We ran PET-MAD-S 1.6 (machine-learned potential) on TiSiC2 (space group P63mc, hexagonal) and found that its lowest q = 0 optical phonon frequency ν_opt (minus sign if imaginary) is 127.1 cm⁻¹. We ran PBE on a sheet of InTe (+1% biaxial strain in its plane) and found that its lowest q = 0 optical phonon frequency ν_opt (minus sign if imaginary) is 31.09 cm⁻¹. We ran PBEsol on ScAu2 (space group I4/mmm) and found that its lowest q = 0 optical phonon frequency ν_opt (minus sign if imaginary) is 98.24 cm⁻¹. We ran PET-MAD-S 1.6 (machine-learned potential) on yttrium dialuminide (YAl2) (space group Fd-3m, cubic) (+0.5% biaxial strain in the (001) plane) and found that its lowest q = 0 optical phonon frequency ν_opt (minus sign if imaginary) is 141.9 cm⁻¹. When In2GaAlO6 (space group R3, rhombohedral) is calculated with PBE, the lowest q = 0 optical phonon frequency ν_opt (minus sign if imaginary) is 134.7 cm⁻¹, the one-third of the trace of the high-frequency dielectric tensor is 4.497 and the long-wavelength index of refraction (isotropic average) is 2.121. We ran r2SCAN on a two-dimensional structure of tungsten disulphide (WS2) (+2% biaxial strain in its plane) and found that its lowest q = 0 optical phonon frequency ν_opt (minus sign if imaginary) is 286.7 cm⁻¹. We ran PET-OMat-S (machine-learned potential) on a two-dimensional structure of aluminum trichloride (AlCl3) (+3% biaxial strain in its plane) and found that its lowest q = 0 optical phonon frequency ν_opt (minus sign if imaginary) is 97.77 cm⁻¹. When FePtNi6 (space group Pmm2, orthorhombic) is calculated with EAM (force field), the lowest q = 0 optical phonon frequency ν_opt (minus sign if imaginary) is 95.59 cm⁻¹. When tungsten trisulphide (WS3) (space group Pm-3m, cubic) (+1.5% biaxial strain in the (001) plane) is calculated with SevenNet-0 (machine-learned potential), the lowest q = 0 optical phonon frequency ν_opt (minus sign if imaginary) is -189.8 cm⁻¹. We ran PBE on BeO (space group F-43m) (-1.6% biaxial strain in the (111) plane) and found that its lowest q = 0 optical phonon frequency ν_opt (minus sign if imaginary) is 702.5 cm⁻¹ and its one-third of the trace of the high-frequency dielectric tensor is 3.100. When unstrained BeO (wurtzite, P63mc) is measured, the electronic permittivity is 2.95. We ran PBEsol on NiSi2 (space group Fm-3m) (+5.4% shear strain between [001] and [110]) and found that its lowest q = 0 optical phonon frequency ν_opt (minus sign if imaginary) is 287.5 cm⁻¹. When Ni2CuSn (space group Amm2) is calculated with PET-OMat-S (machine-learned potential), the lowest q = 0 optical phonon frequency ν_opt (minus sign if imaginary) is 79.97 cm⁻¹.